1. O vacancy decorated with NH near the interface of amorphous HfO2 on amorphous In2O3, 0.6 Å into the amorphous In2O3 from interface 1: HISS (remark: one site in one model; a lower state of another sort isn't counted; a lower structure may be missing; the passivant doesn't stay bonded at the defect; the defect moves or rebonds away from this site; includes a wider rearrangement of the stack; not checked against measurements) binding energy (positive if bound) relative to a free NH radical (Fermi level at mid-gap of amorphous In2O3) 4.57 eV
2. O vacancy decorated with NH near the interface of amorphous Al2O3 on amorphous InGaZnO4, 0.2 Å into the amorphous InGaZnO4 from interface 1: r²SCAN (remark: one site in one model; a lower structure may be missing; the passivant doesn't stay bonded at the defect; includes a wider rearrangement of the stack; an unsure charge correction; not checked against measurements) binding energy (positive if bound) relative to a free NH radical (Fermi level at the VBM of amorphous InGaZnO4) 5.65 eV
3. O vacancy decorated with NH near the interface of amorphous Al2O3 on amorphous SiO2, 0.6 Å into the amorphous Al2O3 from interface 1: HSE (remark: one site in one model; a lower structure may be missing; not checked against measurements) binding energy (positive if bound) relative to a free NH radical (charge +2 before and after) 2.06 eV, binding energy (positive if bound) relative to a free NH radical (Fermi level at the VBM of amorphous Al2O3) 2.06 eV
4. O vacancy decorated with NH near the interface of amorphous SiO2 on amorphous InGaZnO4, 1.6 Å into the amorphous SiO2 from interface 1: HISS (remark: one site in one model; not checked against measurements) binding energy (positive if bound) relative to a free NH radical (charge 0 before and after) 7.06 eV, binding energy (positive if bound) relative to a free NH radical (Fermi level at mid-gap of amorphous InGaZnO4) 3.04 eV, binding energy (positive if bound) relative to a free NH radical (Fermi level at the CBM of amorphous InGaZnO4) 6.59 eV
5. O vacancy with added NH near the interface of HfO2/SiO2 on Si(001) (model 2), 0.0 Å into the Si from interface 1, the upper (001) face of Si against SiO2: HISS (remark: one site in one model; not checked against measurements) binding energy (positive if bound) relative to a free NH radical (charge 0 before and after) 5.70 eV, binding energy (positive if bound) relative to a free NH radical (Fermi level at the VBM of Si) 5.70 eV, binding energy (positive if bound) relative to a free NH radical (Fermi level at mid-gap of Si) 5.70 eV, binding energy (positive if bound) relative to a free NH radical (Fermi level at the CBM of Si) 5.70 eV
6. As vacancy with added NH near the interface of Al2O3 on cation-terminated In0.5Ga0.5As(001), 2.0 Å into the In0.5Ga0.5As from interface 1, the upper cation-terminated (001) face of In0.5Ga0.5As against Al2O3: HISS (remark: one site in one model; includes a wider rearrangement of the stack; not checked against measurements) binding energy (positive if bound) relative to a free NH radical (charge +1 before and after) 4.70 eV, binding energy (positive if bound) relative to a free NH radical (charge 0 before and after) 4.09 eV, binding energy (positive if bound) relative to a free NH radical (charge -1 before and after) 3.77 eV, binding energy (positive if bound) relative to a free NH radical (Fermi level at the VBM of In0.5Ga0.5As) 4.70 eV, binding energy (positive if bound) relative to a free NH radical (Fermi level at mid-gap of In0.5Ga0.5As) 4.70 eV, binding energy (positive if bound) relative to a free NH radical (Fermi level at the CBM of In0.5Ga0.5As) 4.69 eV